Computed values

Task: estimate the LDA result for Co2NiSi6 in I4/mmm (remark: doubtful: it includes the strain energy of another functional's geometry).
Answer: E_form -0.48 eV atom⁻¹

Task: estimate the PBEsol result for a (110)-oriented surface of B2 HfOs (film 11.4 angstroms in thickness).
Answer: specific surface energy 2.87 J/m^2

Task: estimate the MS2 result for a neutral Al antisite on the vanadium site in 211 MAX phase V2AlC (periodic cell with 32 atoms).
Answer: DOS near EF (about ±0.4 eV) 0.511 states/eV per atom

Q: What does PBE+D4 give for the (110) surface of zinc-blende CdSe in F-43m (8.7 Å film)?
A: The conduction band minimum below the vacuum level is 4.35 eV.
When CdSe (wurtzite, P63mc) is measured, the electron affinity is 4.95 eV (300 K).

Task: estimate the PBE result for the (11-20) surface of Al2AsBi in P3m1 (6.4 Å film) (remark: doubtful: it includes the strain energy of another functional's geometry).
Answer: specific surface energy 0.41 J/m^2

Q: What does r2SCAN give for CuSn4AuBi4 in C2 (remark: doubtful: it includes the strain energy of another functional's geometry)?
A: The E_form is 0.10 eV atom⁻¹.

Task: estimate the r2SCAN result for a (11-20)-oriented surface of alpha-GeTe (film 4.2 angstroms in thickness).
Answer: conduction band minimum below the vacuum level 4.10 eV
Measurements on GeTe (R3m) find an electron affinity of 4.2 eV (2e+20 carriers per cm³, from Al-Al2O3-GeTe junction, tunnelling).

Q: What does PBEsol give for cation-ordered wurtzite Zn3WN4?
A: The direction-averaged hole mass mh (harmonic mean) is 1.350 mₑ.